{"compound": "AgCu5", "space_group": "Cmmm, #65", "method": "DFT-LDA", "remark": "doubtful: it includes the strain energy of another functional's geometry", "formation enthalpy [eV atom⁻¹]": 0.1}
{"compound": "Au4Li3", "space_group": "Immm", "method": "r2SCAN meta-GGA", "formation enthalpy [eV atom⁻¹]": -0.5}
{"compound": "HfSnS2", "space_group": "R-3m, #166", "method": "PET-MAD-S 1.6 (machine-learned potential)", "formation enthalpy [eV atom⁻¹]": -1.2}
{"compound": "IrNi5", "space_group": "Cm", "method": "PET-OMat-S (machine-learned potential)", "formation enthalpy [eV atom⁻¹]": 0.0}
{"compound": "ZrSnSe4", "space_group": "P2/c", "system": "sheet, 1 layer", "method": "rev-vdW-DF2", "formation enthalpy [eV atom⁻¹]": -0.7}
{"compound": "TaNbW2Ru4Co8", "space_group": "I4mm, #107", "method": "GGA-PBEsol", "formation enthalpy [eV atom⁻¹]": -0.1}
{"compound": "Ta3Si5C8", "space_group": "P3m1, #156", "method": "rSCAN", "formation enthalpy [eV atom⁻¹]": -0.1}
{"compound": "Cs2AgCuO4", "space_group": "Amm2, #38", "method": "DFT-LDA", "remark": "doubtful: it includes the strain energy of another functional's geometry", "formation enthalpy [eV atom⁻¹]": -1.0}
{"compound": "CuSbS", "space_group": "Pnma, #62", "method": "r2SCAN meta-GGA", "formation enthalpy [eV atom⁻¹]": -0.2}
{"compound": "In2Al3As5", "space_group": "Cm, #8", "method": "GGA-PBEsol", "formation enthalpy [eV atom⁻¹]": -0.3}
{"compound": "CaMg2V2O8", "space_group": "R3m, #160", "method": "HSE06 hybrid DFT", "formation enthalpy [eV atom⁻¹]": -2.6}
{"compound": "Cu10Zn8InSn", "space_group": "I4/mmm, #139", "method": "MACE-MPA-0 (machine-learned potential)", "formation enthalpy [eV atom⁻¹]": 0.0}
{"compound": "Ba2LaRuS3O3", "space_group": "Fmm2, #42", "method": "r2SCAN meta-GGA", "formation enthalpy [eV atom⁻¹]": -2.0}
{"compound": "Zr2Mo3Si4", "space_group": "P21/c", "method": "MACE-MPA-0 (machine-learned potential)", "formation enthalpy [eV atom⁻¹]": -0.7}
{"compound": "CaMgNi3O8", "space_group": "Cm, #8", "method": "HSE06 hybrid DFT", "formation enthalpy [eV atom⁻¹]": -1.4}
{"compound": "Sc5Ti3As8", "space_group": "Cm, #8", "method": "r2SCAN meta-GGA", "formation enthalpy [eV atom⁻¹]": -1.3}
{"compound": "Ba2CaAl2P4", "space_group": "C2/m, #12", "method": "WC", "remark": "doubtful: it includes the strain energy of another functional's geometry", "formation enthalpy [eV atom⁻¹]": -1.0}
{"compound": "SrMg2SnSi", "space_group": "I4mm, #107", "method": "PET-MAD-S 1.6 (machine-learned potential)", "formation enthalpy [eV atom⁻¹]": -0.5}
{"compound": "Au9CuAg2", "space_group": "Cmmm, #65", "method": "GGA-PBEsol", "formation enthalpy [eV atom⁻¹]": 0.0}
{"compound": "SrNiGa3", "space_group": "I4mm", "method": "HSE06 hybrid DFT", "formation enthalpy [eV atom⁻¹]": -0.4}
{"compound": "PtGaSi", "space_group": "P4/nmm", "method": "rev-vdW-DF2", "remark": "doubtful: it includes the strain energy of another functional's geometry", "formation enthalpy [eV atom⁻¹]": -0.5}
{"compound": "TaSi2C3", "space_group": "P3m1, #156", "method": "r2SCAN meta-GGA", "formation enthalpy [eV atom⁻¹]": 0.5}
{"compound": "CaIrZn2", "space_group": "Cmcm, #63", "method": "r2SCAN meta-GGA", "formation enthalpy [eV atom⁻¹]": -0.4}
{"compound": "K2BiSbS2Se2", "space_group": "Cm, #8", "method": "DFT-LDA", "remark": "doubtful: it includes the strain energy of another functional's geometry", "formation enthalpy [eV atom⁻¹]": -0.8}